Calculated properties

DFT-HSE06 predicts that the (100) surface of Hf2TaNbGe2 (space group Immm) (3.8 Å film) has an electron work function of 3.89 eV.

DFT-HSE06 gives As_{Se} (next to 3 Sb) in Ge2Sb4Se3Te5 (space group Cm) (1 out of 9) a calculated largest energy gap near the Fermi level of 0.232 eV and a calculated HOMO-LUMO gap of 0.000 eV.

DFT-HSE06 gives Cl_{S} (site 2 of 3) in AlPS3Se (space group P1) (1 out of 18) a substitution energy E_sub of 0.17 eV.

DFT-r2SCAN gives Ga2PbO4 (space group Fd-3m) a CBM effective mass of 1.59 m₀.

DFT-PBEsol predicts that AgDySi (space group P-62m) has a total magnetic moment per atom of 1.61 μ_B/atom.

DFT-HSE06 gives the (11-20) surface of VMo2CrN4 (space group P3m1) (5.5 Å film) (remark: doubtful: it includes the strain energy of another functional's geometry) a specific surface energy of 2.85 J m⁻².

PBEsol+D3(BJ) predicts that TlPbCsBr6 (space group P312) (remark: doubtful: it includes the strain energy of another functional's geometry) has an E_form of -1.21 eV/atom.

r²SCAN+SOC gives neutral Y_{La} (next to 8 La and 4 Y) in YLa2Mg (space group P4mm) (periodic cell with 32 atoms) a DOS within ~0.4 eV of E_F of 1.255 states/eV per atom.